Calculated properties

r2SCAN predicts that Zr2FeAl3 (space group R-3m) (spins up-up-down-down) has a density of states N(E) averaged over approximately EF ± 0.4 eV of 0.765 states/eV per atom and a maximum spin magnetic moment on a single atom of 2.610 μ_B.
PBEsol predicts that Ni2Ru5Si4 (space group P3m1, no. 156) (same cell size and shape as Ru5Ni2Ge4) has a density of states N(E) averaged over approximately EF ± 0.4 eV of 0.731 states/eV per atom, a spin polarization around the Fermi energy of -1.26 % and a maximum spin magnetic moment on a single atom of 0.222 μ_B.
HSE06 predicts that WNbHf4Se6Te6 (space group P1, no. 1) has a density of states N(E) averaged over approximately EF ± 0.4 eV of 0.245 states/eV per atom.
MS-PBEl predicts that Ga5AlN5As (space group P3m1, no. 156) (at 3 GPa) (remark: doubtful: the k-mesh, or the interpolation on it, may be too coarse) has a density of states N(E) averaged over approximately EF ± 0.4 eV of 0.092 states/eV per atom.
rev-vdW-DF2 predicts that TaSeS (space group R3m, no. 160) (R3m chemical order, 40% hetero-pairs) has a density of states N(E) averaged over approximately EF ± 0.4 eV of 0.649 states/eV per atom and an energy relative to the R3m ordering with 15% unlike pairs of -9.653 meV/atom.
LAK gives SnGePb4 (space group P-3m1, no. 164) (at 3 GPa) a density of states N(E) averaged over approximately EF ± 0.4 eV of 0.210 states/eV per atom.
PBEsol predicts that GaPt6Ta (space group Cmmm, no. 65) has a density of states N(E) averaged over approximately EF ± 0.4 eV of 0.342 states/eV per atom and a total energy with respect to the P4/mmm-ordered phase of 22.81 meV/atom.
r2SCAN gives Hf5TaO12 (space group C2/m, no. 12) (same cell size and shape as TaTi5O12) a density of states N(E) averaged over approximately EF ± 0.4 eV of 0.228 states/eV per atom.
PBEsol predicts that CoFeRu4Sc6 (space group P4/mmm, no. 123) (+3% strain along the [100] axis, no transverse cell relaxation) has a density of states N(E) averaged over approximately EF ± 0.4 eV of 0.915 states/eV per atom, a spin polarization around the Fermi energy of -19.81 %, a maximum spin magnetic moment on a single atom of 1.964 μ_B and a σ (uniaxial, tension positive) of 6.292 GPa.
MS-PBEl predicts that GaInNAs (space group Pmm2, no. 25) has a density of states N(E) averaged over approximately EF ± 0.4 eV of 0.068 states/eV per atom.
r2SCAN predicts that Sc3As2Se (space group C2/m, no. 12) (ordered variant in C2/m) has a density of states N(E) averaged over approximately EF ± 0.4 eV of 0.338 states/eV per atom and a total energy with respect to the Immm-ordered phase of -0.278 meV/atom.
LDA predicts that Au9MnTi2 (space group P4/mmm, no. 123) has a density of states N(E) averaged over approximately EF ± 0.4 eV of 1.089 states/eV per atom, a spin polarization around the Fermi energy of 8.95 % and a maximum spin magnetic moment on a single atom of 4.214 μ_B.
LAK gives Hf5Zr3N8 (space group P2/m) (-2.25% biaxial strain in the (001) plane) a density of states N(E) averaged over approximately EF ± 0.4 eV of 0.269 states/eV per atom.
LDA predicts that Co2Ag5S4Br (space group Imm2, no. 44) has a density of states N(E) averaged over approximately EF ± 0.4 eV of 0.680 states/eV per atom and a maximum spin magnetic moment on a single atom of 1.116 μ_B.
BEEF-vdW predicts that AlZnFe2 (space group I4/mmm, no. 139) (non-spin-polarized) has a density of states N(E) averaged over approximately EF ± 0.4 eV of 1.622 states/eV per atom and a ΔE relative to the FM-initialized calculation of 412.0 meV per Fe atom.
PBEsol gives MnAgTe2 (space group Cm, no. 8) a density of states N(E) averaged over approximately EF ± 0.4 eV of 0.534 states/eV per atom and a maximum spin magnetic moment on a single atom of 3.349 μ_B.
optPBE-vdW predicts that NiRhVTa5 (space group P1, no. 1) (P1 chemical order, 58% hetero-pairs) has a density of states N(E) averaged over approximately EF ± 0.4 eV of 0.959 states/eV per atom.
HSE06 gives GaW3C2 (space group P63/mmc, no. 194) (biaxially strained by -0.8% in the (0001) plane) a density of states N(E) averaged over approximately EF ± 0.4 eV of 0.477 states/eV per atom.
PBEsol+U gives W3ReO12 (space group Im-3m, no. 229) (same cell size and shape as U3ReO12) a density of states N(E) averaged over approximately EF ± 0.4 eV of 0.163 states/eV per atom.
MS2 gives Mo7W5 (space group P2/m, no. 10) (biaxially strained by +2% in the (001) plane, cell otherwise fixed) (remark: doubtful) a density of states N(E) averaged over approximately EF ± 0.4 eV of 0.542 states/eV per atom.
HSE06 predicts that SrCd6Zn4 (space group P-6m2) has a density of states N(E) averaged over approximately EF ± 0.4 eV of 0.260 states/eV per atom.
r2SCAN gives MoNb3Hf2N6 (space group Amm2, no. 38) (biaxially strained by -3% in the (001) plane, cell otherwise fixed) a density of states N(E) averaged over approximately EF ± 0.4 eV of 0.320 states/eV per atom, a ΔE vs. the undeformed cell of 49.99 meV/atom and a ⟨σ∥⟩ (tension positive) of -26.20 GPa.
PBEsol predicts that AlGa5N3As3 (space group P3m1, no. 156) (biaxially strained by -2.4% in the (0001) plane) has a density of states N(E) averaged over approximately EF ± 0.4 eV of 0.173 states/eV per atom, a ΔE vs. the undeformed cell of 11.53 meV/atom and a ⟨σ∥⟩ (tension positive) of -4.745 GPa.
r2SCAN predicts that PtMn3 (space group P-4m2, no. 115) (biaxially strained by +4.5% in the (100) plane) has a density of states N(E) averaged over approximately EF ± 0.4 eV of 0.554 states/eV per atom and a maximum spin magnetic moment on a single atom of 3.529 μ_B. When unstrained PtMn3 (phase not stated) is measured, the ordered moment is 3 μB (for Mn, triangular structure, neutron diffraction).
rev-vdW-DF2+SOC predicts that 4Hc-TaSe2 (space group P63mc, no. 186) has a density of states N(E) averaged over approximately EF ± 0.4 eV of 0.660 states/eV per atom.
PBEsol predicts that Ti2ZrHfAs2 (space group Cmcm, no. 63) has a density of states N(E) averaged over approximately EF ± 0.4 eV of 0.581 states/eV per atom, a Voigt–Reuss–Hill shear modulus of 76.66 GPa, a Young's modulus E in the Hill approximation of 196.8 GPa, an ω_max(Γ) of the simulation cell of 356.9 cm^-1, a total energy with respect to the I4mm-ordered phase of 0.030 meV/atom and a Hill-averaged Poisson ratio of 0.284.
r2SCAN-L gives PtPdFe4B4 (space group P4/m, no. 83) (opposite spins on successive (001) layers) a density of states N(E) averaged over approximately EF ± 0.4 eV of 0.721 states/eV per atom and a maximum spin magnetic moment on a single atom of 2.312 μ_B.
r2SCAN gives Al6YEu2Ge6 (space group P-31m, no. 162) a density of states N(E) averaged over approximately EF ± 0.4 eV of 0.709 states/eV per atom, a spin polarization around the Fermi energy of 76.75 % and a maximum spin magnetic moment on a single atom of 6.476 μ_B.
HSE06 gives NbCr5Mo6 (space group Immm) a density of states N(E) averaged over approximately EF ± 0.4 eV of 0.415 states/eV per atom.
r2SCAN predicts that MnCaO2 (space group P4/mmm, no. 123) (up-up-down-down magnetic structure) has a density of states N(E) averaged over approximately EF ± 0.4 eV of 0.178 states/eV per atom, a maximum spin magnetic moment on a single atom of 3.440 μ_B and a relative total energy (ferromagnetic start = 0) of 1.033 meV per Mn atom.
mBEEF predicts that MoCu6O8 (space group Pm-3, no. 200) (under uniaxial strain of -3.6% in the [110] direction) has a density of states N(E) averaged over approximately EF ± 0.4 eV of 0.733 states/eV per atom.
r2SCAN+D3(BJ) predicts that Mo3NbS2Se6 (space group P-6m2, no. 187) has a density of states N(E) averaged over approximately EF ± 0.4 eV of 0.188 states/eV per atom.